Simulation summary

1. bare rutile TiO2(110), band of the skeletal bend at Ti bonded to six O (mixed with the symmetric Hf-O stretch of O bonded to Hf and two Ti; one mode per cell) at the reacting site after the step HfCl4 → HfCl3* + Cl*, 1.1 nm² cell: r²SCAN+rVV10 (remark: the product may have lower forms) share of the named motion in the band 40 %
2. the reaction Co(CH2CHCH2)(CO)3* → Co(CO)3* + CH2CHCH2* on Si-terminated CoSi2(111) precovered with 8.1 H per nm², 1.49 nm² cell: harmonic transition-state theory on rev-vdW-DF2 (remark: this method missed its lab check on clean surfaces' barriers; the layer has a lower arrangement that the search missed; a lower path may have been missed; any barrier to entering the layer is left out; may be too fast, as any rise to the separated fragments isn't counted) log10 of the reaction probability per collision from the gas (300 °C, if the layer doesn't block it) -0.1
3. aqueous cleavage of the Ga-O bond of [Ga(OH)3-OSi(OH)3]⁻ (a cluster model of a silicate of Ga) by HF with H3O⁺, 3 additional explicit water molecules, 1 M preassociated etchant, incoming ligand binds to the metal first: LC-ωPBE-D3(BJ)/SMD//B3LYP-D4 (remark: this method missed its lab check; the change with temperature is unreliable; the metal has fewer neighbors than in many solids, so may react far more easily than its film; the metal may hold too few waters; ωB97M-V's barriers on metals are below measured ones; forms with a further bridge, which can be much lower, were left out) log10 of the Eyring rate per bond in s⁻¹ (80 °C, 1 mol/L of preassociated etchant) 8.9
4. wurtzite GaN in P63mc, Sc on Ga's site next to a vacancy of N, charge +1, atom: Ga with 3 N at 1.92 to 1.95 Å, 2.0 Å from the defect: HSE06 ΔSCF on r²SCAN geometries (remark: such values missed their lab check, which had only other elements) core-level Ga 2p binding-energy shift (relative to the perfect crystal) 0.66 eV
5. SiH3CH3* on PF3-precovered Si-terminated t-MoSi2(112) (4.0 PF3 per nm²), surface cell area 1.24 nm²: rev-vdW-DF2 (remark: the surface itself rearranges; the layer rearranges into a lower form than its reference; the layer has a lower arrangement that the search missed; the search may have missed a lower arrangement of the layer) shortest bond from adsorbate H to surface Si 1.89 Å, C-H bond length within the adsorbate 1.10 Å, C-Si bond length within the adsorbate 1.86 Å, longest Si-H bond length within the adsorbate 1.56 Å
6. non-crystalline Ga-Zn oxide of metal composition Ga:Zn = 1:5, Ga atom (bonded to 4 O; 3.97 Å from the defect) at an O vacancy holding one H (charge +1; as H on metal; the missing O was bonded to 1 Ga and 3 Zn; nearest metals Ga at 1.8 Å, Zn at 2.0 Å, Zn at 2.5 Å, Zn at 2.7 Å and Ga at 3.2 Å): r2SCAN meta-GGA (remark: not checked against measurements; a learned potential made the glass; without the cell's charged background, about 0.2 eV higher per unit of positive charge; with the core hole its sign may differ) initial-state Ga 1s binding-energy shift (relative to its element's mean in the defect-free film) -0.18 eV, initial-state Ga 1s binding-energy shift (relative to the same atom without the defect) -0.04 eV
7. HfC in Fm-3m, B_i diffusion: r²SCAN + harmonic transition-state theory (remark: not checked against measurements; most of the impurity would be trapped at vacancies, so a measured diffusivity would be lower) log10 of the diffusivity in m²/s (100 °C) -15.5, log10 of the diffusivity in m²/s (400 °C) -11.6, log10 of the diffusivity in m²/s (800 °C) -9.9, activation energy of diffusion (Arrhenius slope at 400 °C) 0.64 eV, log10 of the diffusion prefactor D0 in m²/s (400 °C) -6.9
8. amorphous 5:1:6 indium-gallium-zinc oxide, O atom (bonded to 1 In and 3 Zn; 3.26 Å from the defect) at an O vacancy with one H 2.1 Å away (charge -1; as H on metal; the missing O was bonded to 2 In and 2 Zn; the metals nearest to the vacant site are In at 1.4 Å, Zn at 2.2 Å, Zn at 2.6 Å, Zn at 2.7 Å and In at 2.7 Å): r2SCAN meta-GGA (remark: such values missed their lab check; a learned potential made the glass; the structure isn't a minimum in HSE06; it may ionize in a larger cell; metals trap two of the electrons, and in HSE06 such forms are almost never as stable as charge +1) quadrupole coupling C_Q of ¹⁷O 3.03 MHz, field-gradient asymmetry η 0.36
9. Al adatom (on S face) on free-standing Janus 2H-MoSSe monolayer: dielectric-dependent range-separated hybrid r²SCAN (remark: depends on the cell's size; a charge is only barely stable; such values missed their lab check) transition level above valence band (0/-1) 2.53 eV, transition level below conduction band (0/-1) 0.06 eV, transition level relative to the vacuum level (0/-1) -3.80 eV
10. α-cristobalite SiO2(101) with 4.9 single silanols per nm², band of the O-H stretch of weakly hydrogen-bonded OH bonded to Si (the higher in wavenumber of 2 such; one mode per cell) at the reacting site before the step O-SiMe3* + AlMe2(OiPr) → O-AlMe(OiPr)* + SiMe4 (earlier: SiMe3(NMe2) binds at O-H and loses NMe2 as HNMe2), 1.6 nm² cell: r²SCAN+rVV10 mean length of the stretching bonds 0.964 Å, Cartesian force constant between the bond's two atoms (along the bond) 48.9 eV/Å², hydrogen-bond length from H to O 2.42 Å
11. monoclinic HfO2, Lu–Lu defect pair (Lu_Hf–Lu_Hf), net magnetization 1 μB (q = -1), 0 μB (q = -2), metastable geometry for q = -1: DD-r²SCAN (remark: one charge is never the lowest (negative U); the pair isn't bound at some charges; the carrier changes its orbital on the way; the host also self-traps holes; from an extrapolated curve; such barriers missed their lab check, and real ones can be far lower) classical capture barrier from the configuration-coordinate curves (hole capture at charge -2) 0.00 eV, Marcus capture barrier (hole capture at charge -2) 0.00 eV
12. am-Ga2O3, O atom (bonded to 3 Ga; 3.50 Å from the defect) at an O vacancy (charge +2; the missing O was bonded to 3 Ga; nearest metals Ga at 1.8 Å, Ga at 2.5 Å, Ga at 2.5 Å, Ga at 2.5 Å and Ga at 3.1 Å): r2SCAN meta-GGA (remark: not checked against measurements; a learned potential made the glass; includes a lasting rearrangement of the glass; without the cell's charged background, about 0.2 eV higher per unit of positive charge; with the core hole its sign may differ) initial-state O 1s binding-energy shift (relative to its element's mean in the defect-free film) 0.22 eV, initial-state O 1s binding-energy shift (relative to the same atom without the defect) 0.10 eV
13. 2H-phase WSe2 (P63/mmc) with 1.56% Br-for-Se substitution (dopant concentration 5.0×10²⁰ cm⁻³), layered bulk crystal, periodically repeated neutral dopants, lattice parameters fixed at the undoped r2SCAN+rVV10 values: r²SCAN on r²SCAN+rVV10 geometries (remark: the same calculation in HSE06 missed its lab check) change from spin-orbit coupling in the optical effective mass (undoped host with as many electrons in rigid bands) 2 %
14. reaction Al(CH3CH(CH2)CH3)3* → Al(CH3CH(CH2)CH3)2* + CH3CH(CH2)CH3* on Al/Cu-terminated η2-CuAl(001) (axes b < c < a): harmonic transition-state theory on RPBE//rev-vdW-DF2 (remark: a pose with a barely broken bond is lower; the reactant is unbound in this method, so this means little) log10 of the forward rate constant in s⁻¹ (200 °C) 8.6, log10 of the forward rate constant in s⁻¹ (300 °C) 9.2, log10 of the forward rate constant in s⁻¹ (400 °C) 9.7
15. F impurity at the Sigma 11 (113) symmetric tilt boundary about [1-10] in fcc Au, solute concentration at the boundary of 1 atom/0.71 nm²: RPBE (remark: only its sign in r2SCAN was checked against measurements) Rice-Wang change in the work of separation per solute atom (negative if embrittling) (solute at its most stable site on either fracture surface) -1.07 eV
16. β-phase Si3N4 (0001) surface with areal densities of 6.0 OH/nm² and 6.0 NH/nm², band of the N-H stretch of weakly hydrogen-bonded NH bonded to two Si (one mode per cell) at the reacting site after the step O-H* + HfCl4 → O-HfCl3* + HCl, cell area 1.5 nm²: HSE06-D3(BJ) (remark: such values missed their lab check in r2SCAN+rVV10; the product may have lower forms) harmonic wavenumber 3538 cm-1
17. cubic InAs in F-43m, W incorporated on the In sublattice, charge state +1, 2 unpaired electrons, free-carrier scattering neglected: r²SCAN + T-matrix and Boltzmann transport (remark: this method missed its lab check on dopants that give free carriers; the defect's scattering is probably a little low; leaves out scattering by the defect's spin or reorientation; the host's gap nearly or wholly closes in this functional) threshold defect concentration (lowering the lattice thermal conductivity at 300 K by 10%) 2.8e+19 cm⁻³, threshold defect concentration (lowering the lattice thermal conductivity at 300 K by 50%) 4.1e+20 cm⁻³
18. non-crystalline In-Ga oxide of metal composition In:Ga = 1:1, O atom (bonded to 2 In and 1 Ga; 3.38 Å from the defect) at an O vacancy with one H 2.5 Å away (charge -1; as H on metal; the missing O was bonded to 3 In; the metals nearest to the vacant site are In at 1.6 Å, In at 1.9 Å, In at 2.2 Å, Ga at 3.2 Å and In at 3.5 Å): LAK on r²SCAN geometries (remark: such values missed their lab check; a learned potential made the glass; metals trap two of the electrons, and in HSE06 such forms are almost never as stable as charge +1) quadrupole coupling C_Q of ¹⁷O 3.20 MHz
19. IrSi in Pnma, Mg impurity, Δμ_i ≤ 0 and vacancy E_f ≥ 0 as the only bounds on the rich limits, no limits from other compounds: r2SCAN meta-GGA (remark: not checked against measurements) equilibrium activation energy of diffusion as an interstitial, from its most stable site (Ir-rich) 2.76 eV, equilibrium activation energy of diffusion as an interstitial, from its most stable site (Si-rich) 3.60 eV
20. monoclinic ZrO2 in P2_1/c, Sr–Si defect pair (Sr_Zr–Si_Zr), charge -1, spin 1/2, about C1 symmetry, nucleus: Zr with 7 O at 2.03 to 2.24 Å, 2.21 Å from the atom with the most spin: HSE06 hybrid DFT (remark: this charge is never the stable one) quadrupole coupling eQVzz/h of ⁹¹Zr 29.4 MHz, field-gradient asymmetry η 0.65, net spin on the atom (in its Voronoi cell) -0.007 electrons, net s spin on the atom (in its PAW sphere) -0.002 electrons, net p spin on the atom (in its PAW sphere) -0.001 electrons, net d spin on the atom (in its PAW sphere) -0.005 electrons
21. non-crystalline Ga-Zn oxide of metal composition Ga:Zn = 5:1, Ga atom (neighbours O at 1.86, 1.87 and 1.93 Å; H at 1.53 Å; nearest metal Ga at 2.81 Å; 1.53 Å from the defect) at interstitial H (charge -1; as H on metal; nearest metals Ga at 1.5 Å, Zn at 2.2 Å, Ga at 2.7 Å, Ga at 3.0 Å and Ga at 3.3 Å): HSE06 on r²SCAN geometries (remark: such values missed their lab check; a learned potential made the glass; usually not the lowest form at this charge; includes a lasting rearrangement of the glass) quadrupole coupling C_Q of ⁷¹Ga -32.9 MHz, field-gradient asymmetry η 0.70
22. O vacancy near the a-Al2O3/ZnO(11-20) interface, d = 3.9 Å from interface 2 into ZnO, NN: 4 Zn: HISS (remark: one site in one model; the same calculation in HSE06 missed its lab check) transition level above valence band of ZnO (+2/0) 2.31 eV
23. gaseous ScI2, name: scandium diiodide: G0W0@ωB97X-D3(BJ)//ωB97X-D3(BJ) (remark: not checked against measurements) binding energy of occupied level 7 (counted from the highest, with levels of like energy grouped) 39.4 eV
24. PtAl2 in Fm-3m, fluorite structure, uniaxial tension along [210], all other stress components relaxed: r2SCAN meta-GGA (remark: this method missed its lab check; in r2SCAN an instability sets in before the peak) ideal tensile strength (first peak of the true stress) 27.6 GPa, ratio of the ideal strength to the Young's modulus 0.242
25. GeSe in non-crystalline form, reaction Ge-Se + H2O → Ge-OH + H-Se of one molecule with one Ge-Se bond, transition-state structure at one low-product-energy Ge–Se bond of 2.4 Å, attacked Ge with 4 Se neighbours, leaving Se with 2 Ge neighbours, bond angle 94° to it at the leaving Se: r²SCAN+rVV10 (remark: a learned potential made the glass; a higher saddle may lie on the way) imaginary wavenumber with the rest of the glass held still 79 cm-1, distance from the attacked Ge to the leaving Se 3.23 Å, distance from the attacked Ge to the molecule's O 2.03 Å, distance from the molecule's O to the transferred H 1.03 Å, distance from the leaving Se to the transferred H 2.08 Å
26. rutile SnO2 in P42/mnm, As on O's site, charge +5, As relaxed off the site, like an interstitial beside a vacancy: r²SCAN + T-matrix (remark: not checked against measurements; the defect's scattering is probably a little low; a charged defect's resonance can depend on the cell's size; its structure depends on the supercell's size) lowest resonant phonon-scattering frequency (sharp or broad, from the scattering phase shifts) 2.1 THz
27. non-crystalline In-Zn oxide of metal composition In:Zn = 5:1, O atom (bonded to 4 In; 2.45 Å from the defect) at an O vacancy (charge +2; the missing O was bonded to 3 In and 1 Zn; nearest metals In at 2.2 Å, In at 2.3 Å, Zn at 2.7 Å, In at 2.7 Å and In at 3.4 Å): LAK on r²SCAN geometries (remark: such values missed their lab check; a learned potential made the glass) quadrupole coupling C_Q of ¹⁷O 2.54 MHz
28. V_O–S complex near the a-Al2O3/a-InGa3Zn2O8 interface, z = 0.7 Å into amorphous Al2O3, with z = 0 at interface 1: HISS (remark: one site in one model; a lower state of another sort isn't counted; a lower structure may be missing; the passivant doesn't stay bonded at the defect; includes a wider rearrangement of the stack; an unsure charge correction; not checked against measurements) passivation reaction energy (negative if exothermic) exchanging atoms with orthorhombic S8 (Fermi level at mid-gap of amorphous InGa3Zn2O8) -1.57 eV, passivation reaction energy (negative if exothermic) from H2S, releasing H2 (Fermi level at mid-gap of amorphous InGa3Zn2O8) -1.07 eV
29. substitutional Cl on the N site in an a-HfO2/a-SiO2 stack between TiN(001) electrodes with an excess of 1.7 O per nm², in the electrode's outer plane at interface 1 (with the amorphous HfO2), at a site bonded to 5 Ti, 8.6×10¹³ per cm²: r2SCAN meta-GGA (remark: one site in one model; only its sign was checked against measurements) shift of the electron barrier (positive if the effective work function rises) -0.11 eV
30. polar Pca2₁ ZrO2 containing La on 6.25% of cation sites together with compensating O-site vacancies on 1.56% of O sites, (111) film, +1% biaxial strain, Zr30La2O63 SQS cell, homogeneous polarization switching via Pbcm with O crossing the cation planes: r²SCAN+rVV10 (remark: not checked against measurements) switching barrier 129.4 meV per formula unit, energy of the reversed state relative to the start, with the dopants left in place 2.7 meV per formula unit, spontaneous polarization (half the charge switched along c) 67.0 μC/cm², spontaneous polarization (normal to the film) 38.5 μC/cm²
31. isolated slab with 6 metal-atom layers built from bulk ferroelectric Pca21 HfO2 in the (100) orientation, c-polar, 1×2 surface cell (51 Å²), clean faces, 1 Al_Hf + 1 F_O, both at the outermost cation layer: one-shot HSE06 on r²SCAN+rVV10 orbitals and geometries (remark: not checked against measurements; the k-mesh can miss a band edge) ionisation energy (face near the dopants) 9.22 eV, ionisation energy (far face) 8.45 eV, electron affinity (face near the dopants) 3.66 eV, electron affinity (far face) 2.89 eV, calculated band gap (counting any surface states) 5.55 eV
32. an extra H atom in amorphous Ti42C17N41, mean over cells, no tunneling: RPBE + harmonic transition-state theory on rescaled r²SCAN geometries and vibrations (remark: not checked against measurements; for H in metallic glasses such barriers are mostly above the measured ones; a learned potential made the glass; may be off by several orders of magnitude) log10 of the diffusivity in m²/s (25 °C) -30.0, log10 of the diffusivity in m²/s (100 °C) -25.2, log10 of the diffusivity in m²/s (400 °C) -16.7